Computed values

At the DFT-PBEsol level, the (110) surface of Pd5Ag3 (Fmmm) (4.5 Å film) shows a surface energy per unit area of 1.4 J m⁻².
According to DFT-PBEsol, a (10-11)-oriented surface of rhombohedral Sr4S3 (R-3m) (slab thickness = 3.6 Å) has a surface energy per unit area of 0.6 J m⁻².
At the MACE-MPA-0 (machine-learned potential) level, PdIn2 (Fddd) shows a Voigt–Reuss–Hill shear modulus of 26.43 GPa, an E_Hill of 70.71 GPa, a Poisson's ratio (Hill) of 0.338, a longitudinal sound velocity vl (polycrystalline) of 3.504 km s⁻¹, a vt (polycrystal) of 1.735 km s⁻¹ and a Debye temperature from elastic wave velocities of 209.5 K.
According to hybrid DFT (HSE06), a neutral S-site vacancy (next to 2 Sn and 1 W) in a sheet of TaW2SnS8 (supercell size: 36 atoms) (remark: doubtful) has a workfunction of 5.6 eV.
At the DFT (r2SCAN) level, a substitutional Co impurity at the Cu site in tetragonal CaCuSn (P4/nmm) (1/8 substitution) shows an electronic density of states near the Fermi level (within about 0.4 eV) of 0.449 states/eV per atom, a spin polarization near EF of -0.02 %, a net magnetic moment of the simulation cell (spin only) of 2.152 μ_B and a maximum site-projected spin moment of 1.865 μ_B.
At the optB88-vdW level, a neutral Te self-interstitial in rhombohedral Cd5Zn3Se6Te2 (R3m) (pure-element reservoirs, 48-atom supercell) (remark: doubtful: it includes the strain energy of another functional's geometry) shows a ΔEf of 1.7 eV.
At the GAM level, hexagonal Hf3Ti2Ge3 (P6_3/mcm) shows an electronic density of states near the Fermi level (within about 0.4 eV) of 0.580 states/eV per atom.
According to DFT-PBEsol, a neutral Zn-site vacancy (site 3 of 5) in tetragonal La2Zn7Ga (P-4m2) (pure-element reservoirs, 30-atom supercell) has a ΔEf of 1.0 eV.